{"formula": "NbTi3O8", "sg": "No. 25", "case": "neutral v(Ti) (site 3 of 3), 24-atom host supercell", "xc": "DFT (PBEsol)", "density of states within about 0.4 eV of the Fermi energy [states/eV per atom]": 0.682}
{"formula": "Nb3Au2", "sg": "No. 139", "case": "W(Nb) (next to 2 Au and 12 Nb), 16.7% W substitution", "xc": "LDA+SOC", "density of states within about 0.4 eV of the Fermi energy [states/eV per atom]": 0.611}
{"formula": "Y5SnTe4", "sg": "I4/m", "case": "neutral Te vacancy, 30-atom cell", "xc": "DFT (PBEsol)", "density of states within about 0.4 eV of the Fermi energy [states/eV per atom]": 0.489}
{"formula": "Ca3GaO", "sg": "No. 221", "case": "Hg(Ga), on 1 of 7 sublattice sites", "xc": "DFT (PBEsol)", "density of states within about 0.4 eV of the Fermi energy [states/eV per atom]": 0.569}
{"formula": "HfFe6Sn6", "sg": "No. 191", "xc": "r2SCAN meta-GGA", "remark": "not the ground state", "density of states within about 0.4 eV of the Fermi energy [states/eV per atom]": 0.434, "spin polarisation in the vicinity of the Fermi level [%]": -25.87, "maximum local spin moment [Bohr magnetons]": 2.714}
{"formula": "Sr6AgMg", "sg": "No. 69", "xc": "r2SCAN meta-GGA", "density of states within about 0.4 eV of the Fermi energy [states/eV per atom]": 1.000}
{"formula": "W3Ni2N", "sg": "No. 213", "xc": "HSE06 hybrid DFT", "density of states within about 0.4 eV of the Fermi energy [states/eV per atom]": 0.398}
{"formula": "NbW4CN4", "sg": "No. 156", "case": "O(N) (site 2 of 4), on 1 of 16 sublattice sites", "xc": "optPBE-vdW", "density of states within about 0.4 eV of the Fermi energy [states/eV per atom]": 0.324}
{"formula": "V4W5", "sg": "I4/mmm", "case": "Ti substituting for V, 8.33% Ti", "xc": "r2SCAN+SOC", "remark": "doubtful", "density of states within about 0.4 eV of the Fermi energy [states/eV per atom]": 0.844}
{"formula": "WSn3S4Se4", "sg": "No. 160", "case": "neutral v(S) (next to 3 Sn), 48-atom host supercell", "xc": "HSE06 hybrid DFT", "density of states within about 0.4 eV of the Fermi energy [states/eV per atom]": 0.181}
{"formula": "SrAu2Ga", "sg": "P63/mmc", "case": "Cd substituting for Au, 1 in 16", "xc": "mBEEF", "density of states within about 0.4 eV of the Fermi energy [states/eV per atom]": 0.440}
{"formula": "Ti2Pt2SSe7", "sg": "No. 156", "case": "Cl(Se) (site 6 of 7), on 1 of 21 sublattice sites", "xc": "rev-vdW-DF2", "density of states within about 0.4 eV of the Fermi energy [states/eV per atom]": 0.386}
{"formula": "lanthanum orthoferrite (LaFeO3)", "case": "Zr(La), on 1 of 8 sublattice sites", "xc": "optB88-vdW", "density of states within about 0.4 eV of the Fermi energy [states/eV per atom]": 0.622, "spin polarisation in the vicinity of the Fermi level [%]": -53.42, "total spin magnetic moment of the cell [Bohr magnetons]": 30.42, "maximum local spin moment [Bohr magnetons]": 3.407}
{"formula": "Ta3NbC4", "sg": "No. 42", "xc": "r2SCAN meta-GGA", "density of states within about 0.4 eV of the Fermi energy [states/eV per atom]": 0.720}
{"formula": "CoNiSi", "sg": "No. 62", "xc": "DFT (PBEsol)", "density of states within about 0.4 eV of the Fermi energy [states/eV per atom]": 0.788, "isotropic shear modulus μ (Hill approximation) [GPa]": 93.81, "VRH-averaged elastic modulus E [GPa]": 248.6, "Poisson's ratio from the Hill-averaged bulk and shear moduli": 0.325, "aggregate compressional wave velocity VP [km/s]": 6.844, "aggregate shear-wave velocity VS [km/s]": 3.485}
{"formula": "Sc3Hf2ZrIr6", "sg": "Cmmm", "xc": "r2SCAN meta-GGA", "density of states within about 0.4 eV of the Fermi energy [states/eV per atom]": 0.507, "energy relative to the composition-weighted average of ScHfIr2 and ScZrIr2 in their P4/mmm forms [meV atom⁻¹]": 1.735}
{"formula": "Mo3NiB3", "sg": "Cmcm", "case": "Cr substituting for Mo (15-fold site), 1 in 18", "xc": "r2SCAN meta-GGA", "density of states within about 0.4 eV of the Fermi energy [states/eV per atom]": 0.386}
{"formula": "CaYZn10", "sg": "No. 47", "xc": "MS-B86bl", "density of states within about 0.4 eV of the Fermi energy [states/eV per atom]": 0.309}
{"formula": "Co3Ag4Cu5", "sg": "No. 156", "case": "Cd(Cu) (site 2 of 5), 20% Cd substitution", "xc": "HSE06 hybrid DFT", "density of states within about 0.4 eV of the Fermi energy [states/eV per atom]": 0.265, "spin polarisation in the vicinity of the Fermi level [%]": -13.06, "maximum local spin moment [Bohr magnetons]": 2.290}
{"formula": "L12 Fe3Pt", "sg": "No. 221", "case": "Ga(Fe), on 1 of 24 sublattice sites", "xc": "DFT (PBEsol)", "density of states within about 0.4 eV of the Fermi energy [states/eV per atom]": 1.181, "spin polarisation in the vicinity of the Fermi level [%]": -25.51, "maximum local spin moment [Bohr magnetons]": 2.599}
{"formula": "YMnCrSi2", "sg": "No. 119", "xc": "HISS", "density of states within about 0.4 eV of the Fermi energy [states/eV per atom]": 0.224, "spin polarisation in the vicinity of the Fermi level [%]": 26.27, "maximum local spin moment [Bohr magnetons]": 4.064}
{"formula": "Hf8NbC6", "sg": "No. 12", "xc": "HSE03", "density of states within about 0.4 eV of the Fermi energy [states/eV per atom]": 0.407}
{"formula": "InCu3O2", "sg": "Pccm", "case": "neutral Cu-on-In antisite, 24-atom cell", "xc": "r2SCAN meta-GGA", "density of states within about 0.4 eV of the Fermi energy [states/eV per atom]": 0.162}
{"formula": "La8GeSe7", "sg": "No. 139", "xc": "DFT-LDA", "density of states within about 0.4 eV of the Fermi energy [states/eV per atom]": 0.479}